Computed values

r2SCAN+rVV10 on rescaled PBEsol geometries predicts that cobalt as a solute on the (110) face of Mo (#229) ((5 4 -1) vicinal without reconstruction, 11.5 Å wide terraces separated by steps running along [1-11], Co–Co spacing 8.1 Å parallel to the steps) (remark: not checked against measurements; a single point with large forces left, so relaxing it would change the energy; relaxed with another moment than this method's) has an energy gain on moving from the preferred terrace site to the preferred step site (positive if more stable at the step) of 0.26 eV, a change in step energy per unit length on moving Co from the terrace to the step of -31 meV/Å, a base-10 logarithm of the occupation of the most favourable step site relative to the most favourable terrace site (dilute Boltzmann approximation, 25 °C) of 4.3, a base-10 logarithm of the occupation of the most favourable step site relative to the most favourable terrace site (dilute Boltzmann approximation, 200 °C) of 2.7 and a base-10 logarithm of the occupation of the most favourable step site relative to the most favourable terrace site (dilute Boltzmann approximation, 400 °C) of 1.9.

RPBE on rescaled PBEsol geometries gives adsorbed atomic O on the (100) surface of Cu (Fm-3m) (unreconstructed, with the step along [011], on the vicinal (9 -1 1) surface with terraces 11.4 Å wide, one O per 7.6 Å of step) (remark: not checked against measurements; sensitive to the k-mesh; the binding is too near zero to tell its sign) an energy gain on moving from the preferred terrace site to the preferred step site (positive if more stable at the step) of 0.00 eV, a change in step energy per unit length on moving O from the terrace to the step of 0 meV/Å, a base-10 logarithm of the occupation of the most favourable step site relative to the most favourable terrace site (dilute Boltzmann approximation, 25 °C) of 0.1, a base-10 logarithm of the occupation of the most favourable step site relative to the most favourable terrace site (dilute Boltzmann approximation, 200 °C) of 0.0 and a base-10 logarithm of the occupation of the most favourable step site relative to the most favourable terrace site (dilute Boltzmann approximation, 400 °C) of 0.0.